| formula | space group | case | method | result |
|---|---|---|---|---|
| CdBiO$_2$Br | P2$_1$/m, no. 11 | - | DFT-PBEsol | cell length a 6.364 Å; lattice constant b 4.183 Å; c lattice constant 7.581 Å |
| TaNb$_2$N$_3$ | P-6m2, no. 187 | - | DFT-PBE | cell length a 2.953 Å; c lattice constant 8.653 Å |
| beryllium iodide | C2/c, no. 15 | Cu$_\text{Be}$, sublattice concentration 1/10 | PBE+D3(BJ) | cell length a 8.488 Å; lattice constant b 11.09 Å; c lattice constant 5.972 Å; average distance from the impurity site to the 4 nearest atoms 2.585 Å; lattice volume change on a per-atom basis -0.125 % |
| HgZnS2 | P3m1 | - | DFT-PBE | cell length a 4.027 Å; c lattice constant 20.01 Å |
| WReO$_6$ | Fm-3m, no. 225 | substitutional vanadium on the tungsten site, sublattice concentration 1/4 | DFT-r2SCAN | cell length a 7.540 Å; average distance from the impurity site to the 6 nearest atoms 1.897 Å; lattice volume change on a per-atom basis -1.239 % |
| SnSSe | P3m1, no. 156 | - | PBE+D3(BJ) | cell length a 3.747 Å; c lattice constant 11.86 Å |
| WSnSi2O8 | I-4m2 | - | DFT-PBEsol | cell length a 6.590 Å; c lattice constant 5.961 Å; density ρ 6.245 g/cm³; average nearest-neighbor distance 1.719 Å; mean bond length at the W site for 8-fold coordination 2.113 Å |
| NbWS2Se2 | P3m1 | Cl substituting for S (next to 3 Nb), 1 in 8 | PBE+D3(BJ) | cell length a 3.283 Å; c lattice constant 12.39 Å; average distance from the impurity site to the 3 nearest atoms 2.546 Å; lattice volume change on a per-atom basis 0.448 % |
| InAl7N8 | P3m1 | Cd substituting for Al (site 1 of 7), 3.57% Cd | DFT-PBEsol | cell length a 3.168 Å; c lattice constant 20.59 Å; average distance from the impurity site to the 4 nearest atoms 2.156 Å; lattice volume change on a per-atom basis 1.279 % |
| LiTi2O4 | Imm2 | - | DFT-PBEsol | cell length a 3.798 Å; lattice constant b 4.017 Å; c lattice constant 8.981 Å; density ρ 4.039 g/cm³; average nearest-neighbor distance 1.945 Å; minimum nearest-neighbour distance 1.936 Å |
| ordered Ta$_{0.5}$Nb$_{0.5}$C | R-3m, no. 166 | - | DFT-PBE | cell length a 3.166 Å; c lattice constant 15.51 Å |
| PdNi | R-3m, no. 166 | Cd$_\text{Pd}$, 5.56% Cd doping | DFT-PBE | cell length a 2.697 Å; c lattice constant 25.64 Å; average distance from the impurity site to the 12 nearest atoms 2.747 Å; lattice volume change on a per-atom basis 0.822 % |
| Be$_2$YNbSiGe | P3m1, no. 156 | - | DFT-PBE | cell length a 3.766 Å; c lattice constant 7.481 Å |
| MoSiC$_2$ | P6$_3$mc, no. 186 | P$_\text{C}$ (3-fold site), 6.25% P doping | DFT-PBEsol | cell length a 3.114 Å; c lattice constant 11.26 Å; average distance from the impurity site to the 3 nearest atoms 2.168 Å; lattice volume change on a per-atom basis 2.839 % |
| NiCu$_2$ | Immm, no. 71 | - | DFT-PBEsol | cell length a 2.492 Å; lattice constant b 3.525 Å; c lattice constant 7.483 Å; density ρ 9.386 g/cm³; average nearest-neighbor distance 2.481 Å; minimum nearest-neighbour distance 2.477 Å |
| CaLa2SnO6 | R-3 | Bi substituting for Sn, 1 in 4 | DFT-PBE | cell length a 6.048 Å; c lattice constant 14.60 Å; average distance from the impurity site to the 6 nearest atoms 2.234 Å; lattice volume change on a per-atom basis 2.751 % |